SrBi2Ga2O7 [#155], same cell size and shape as SrBi2Al2O7 by r2SCAN meta-GGA => mean distance to the closest neighbouring atom 1.926 Å, average nearest-neighbor distance at the 4-coordinate Ga site 1.829 Å
Nb5Fe [#65], same cell size and shape as V5Fe by r2SCAN meta-GGA => mean distance to the closest neighbouring atom 2.499 Å, average distance from the Nb site to the atoms in its nearest-neighbour shell 2.681 Å